Simulation summary

| Formula | Symmetry | Case | Theory | Remark | Result |
|---|---|---|---|---|---|
| B2AsSb | No. 160 | +1.5% isotropic strain within the (11-20) plane | DFT (PBEsol) | - | strain-induced change in total energy 6.355 meV atom⁻¹; average in-plane stress (tensile positive) 4.239 GPa |
| hcp cadmium metal | - | -0.8% strain applied along the [0001] axis | PET-OMat-S (machine-learned potential) | doubtful: it relaxed to a cell whose proportions differ from the given one's by over 8% | strain-induced change in total energy 0.057 meV atom⁻¹; applied uniaxial stress (σ > 0 for tension) -0.118 GPa |